First-principles data

Within r2SCAN+rVV10, an Al substitutional on Ge (AlGe) in Sc$_4$GeS$_2$ (P2$_1$/m) (1-in-4 replacement) is found to have a mean density of states in a window of roughly ±0.4 eV centred on E$_F$ of 0.605 states/eV per atom.
Bi substituting for Sn in PtPd9Sn2 (P4/mmm) (1 in 4) was studied in DFT-HSE06, where its mean density of states in a window of roughly ±0.4 eV centred on E$_F$ equals 0.524 states/eV per atom.
A Fe substitutional on Mo (FeMo) in RhMoTaTi (F-43m) (1-in-8 replacement) was studied in DFT-HSE06, where its mean density of states in a window of roughly ±0.4 eV centred on E$_F$ equals 0.339 states/eV per atom and its spin polarization near E$_F$ equals 4.50 %.
Within DFT-PBEsol, Na substituting for Hf (8-fold site) in Hf5Si3 (P-31m) (1 in 30) is found to have a mean density of states in a window of roughly ±0.4 eV centred on E$_F$ of 0.504 states/eV per atom.
Within r2SCAN+D3(BJ), Ta$_2$Hf$_3$S$_5$Se$_5$ (P3m1) is found to have a mean density of states in a window of roughly ±0.4 eV centred on E$_F$ of 0.310 states/eV per atom.
Within OFR2, NaBa3Ta2O9 (P-3m1) is found to have a mean density of states in a window of roughly ±0.4 eV centred on E$_F$ of 0.645 states/eV per atom.
A Hf substitutional on In (HfIn) (11-fold site) in In$_3$Pt$_2$ (P-3m1) (5.56% Hf-doped) was studied in DFT-HSE06, where its mean density of states in a window of roughly ±0.4 eV centred on E$_F$ equals 0.216 states/eV per atom.
Within DFT-PBEsol, a neutral vacancy on the Ru sublattice (VRu) in PdRuLa$_2$ (Fm-3m) (32 atoms per supercell) is found to have a mean density of states in a window of roughly ±0.4 eV centred on E$_F$ of 0.597 states/eV per atom.
A neutral Ge vacancy in Sc3ZnAl3Ge2 (P31m) (27-atom cell) was studied in HSEsol, where its mean density of states in a window of roughly ±0.4 eV centred on E$_F$ equals 0.412 states/eV per atom.
Within DFT (LDA), MnSe (P4/nmm) is found to have a mean density of states in a window of roughly ±0.4 eV centred on E$_F$ of 0.060 states/eV per atom and a maximum atom-resolved spin moment of 4.096 Bohr magnetons.
NiCoFe$_{10}$ (P-1) was studied in DFT-r2SCAN, where its mean density of states in a window of roughly ±0.4 eV centred on E$_F$ equals 0.475 states/eV per atom, its spin polarization near E$_F$ equals -46.11 %, its Hill shear modulus equals 95.90 GPa, its aggregate Young's modulus Y (VRH) equals 246.6 GPa, its maximum atom-resolved spin moment equals 2.866 Bohr magnetons and its excess enthalpy over a mechanical mixture of C2/m Fe$_5$Co and C2/m Fe$_5$Ni equals -7.561 meV atom⁻¹.
Within r2SCAN+SOC, a neutral vacancy on the Ga sublattice (VGa) in GaZn$_2$La$_3$ (Cmmm) (24 atoms per supercell) is found to have a mean density of states in a window of roughly ±0.4 eV centred on E$_F$ of 0.943 states/eV per atom.
Cr3Si-type PtMo$_3$ was studied in rMS-RPBEl, where its mean density of states in a window of roughly ±0.4 eV centred on E$_F$ equals 1.005 states/eV per atom.
A neutral Pt vacancy in PtPd3In4 (R3) (32-atom cell) was studied in HSE12 (remark: doubtful), where its mean density of states in a window of roughly ±0.4 eV centred on E$_F$ equals 0.227 states/eV per atom.
A Bi substitutional on As (BiAs) in Cu$_3$As$_2$O$_8$ (P-1) (1-in-4 replacement) was studied in DFT-PBEsol (remark: not the ground state; doubtful: the moment doesn't fit the electron count, so bands are partly filled on this k-mesh), where its mean density of states in a window of roughly ±0.4 eV centred on E$_F$ equals 0.279 states/eV per atom, its spin polarization near E$_F$ equals 8.59 %, its net spin magnetisation per cell equals 3.713 Bohr magnetons and its maximum atom-resolved spin moment equals 0.550 Bohr magnetons.
Within rVV10, a neutral vacancy on the Se sublattice (VSe) in CoSeBr (Pmmn) (24 atoms per supercell) is found to have a mean density of states in a window of roughly ±0.4 eV centred on E$_F$ of 0.944 states/eV per atom, a spin polarization near E$_F$ of -18.68 %, a net spin magnetisation per cell of 3.759 Bohr magnetons and a maximum atom-resolved spin moment of 1.128 Bohr magnetons.
A Co substitutional on Fe (CoFe) (8-fold site) in Al$_6$Fe$_5$ (C2/m) (1-in-15 replacement) was studied in DFT-r2SCAN (remark: doubtful: it relaxed to a cell whose proportions differ from the given one's by over 8%), where its mean density of states in a window of roughly ±0.4 eV centred on E$_F$ equals 0.471 states/eV per atom, its spin polarization near E$_F$ equals -31.63 %, its net spin magnetisation per cell equals 26.25 Bohr magnetons and its maximum atom-resolved spin moment equals 2.402 Bohr magnetons.
Al$_3$Pt$_2$ (P-3m1) was studied in vdW-DF2, where its mean density of states in a window of roughly ±0.4 eV centred on E$_F$ equals 0.215 states/eV per atom.
SnIrSe$_4$ (C2/m) was studied in r2SCAN+D3(BJ), where its mean density of states in a window of roughly ±0.4 eV centred on E$_F$ equals 0.578 states/eV per atom.
Cu$_4$Nb$_4$TaSi$_4$ (I4/m) was studied in r2SCAN+D3(BJ)-ATM, where its mean density of states in a window of roughly ±0.4 eV centred on E$_F$ equals 0.300 states/eV per atom.
Within DFT-HSE06, an In substitutional on Ga (InGa) (9-fold site) in Ga$_5$Mn (I4/mcm) (1-in-20 replacement) is found to have a mean density of states in a window of roughly ±0.4 eV centred on E$_F$ of 0.356 states/eV per atom, a spin polarization near E$_F$ of -36.47 %, a net spin magnetisation per cell of 12.25 Bohr magnetons and a maximum atom-resolved spin moment of 3.510 Bohr magnetons.
Within BEEF-vdW, Sn substituting for In in CaAu2In (P63/mmc) (1 in 8) is found to have a mean density of states in a window of roughly ±0.4 eV centred on E$_F$ of 0.427 states/eV per atom.
A Mn substitutional on Ti (MnTi) (8-fold site) in Ti$_5$Ge$_3$O (P6$_3$/mcm) (1-in-20 replacement) was studied in DFT-PBEsol, where its mean density of states in a window of roughly ±0.4 eV centred on E$_F$ equals 0.603 states/eV per atom.
Within DFT-HSE06, a neutral vacancy on the Cu sublattice (VCu) in AlCuCr (P4/nmm) (24 atoms per supercell) is found to have a mean density of states in a window of roughly ±0.4 eV centred on E$_F$ of 0.243 states/eV per atom.
Within DFT-r2SCAN, Ag$_2$GeTe$_3$ (Cm) is found to have a mean density of states in a window of roughly ±0.4 eV centred on E$_F$ of 0.256 states/eV per atom.
Within DFT-HSE06, a Pd substitutional on Sn (PdSn) in SnAu$_5$ (R32) (1-in-4 replacement) (remark: doubtful) is found to have a mean density of states in a window of roughly ±0.4 eV centred on E$_F$ of 0.307 states/eV per atom.
Within DFT-r2SCAN, Mn substituting for Ti (site 1 of 2) in Ti3Pt2PdZn2Al (Amm2) (11.1% Mn) (remark: doubtful: the cells may be in different spin or electronic states, so their differences needn't come from the stated change) is found to have a mean density of states in a window of roughly ±0.4 eV centred on E$_F$ of 0.508 states/eV per atom.
Within vdW-DF2, AlAg$_2$Ti (Fm-3m) is found to have a mean density of states in a window of roughly ±0.4 eV centred on E$_F$ of 0.838 states/eV per atom.
The neutral Zr self-interstitial (Zr$_{i}$) in AlGaZr (Pnma) (24 atoms per supercell) was studied in DFT (LDA), where its mean density of states in a window of roughly ±0.4 eV centred on E$_F$ equals 0.451 states/eV per atom.
Within DFT-PBEsol, a neutral Nb-on-Pt antisite (next to 2 Nb and 10 Pt) in NbPt7 (C2/m) (32-atom cell) is found to have a mean density of states in a window of roughly ±0.4 eV centred on E$_F$ of 0.752 states/eV per atom.
Within DFT (LDA), Pb substituting for Al in B2 IrAl (Pm-3m) (12.5% Pb) is found to have a mean density of states in a window of roughly ±0.4 eV centred on E$_F$ of 0.549 states/eV per atom.
AuIrTi (C2/m) was studied in BLYP, where its mean density of states in a window of roughly ±0.4 eV centred on E$_F$ equals 0.640 states/eV per atom.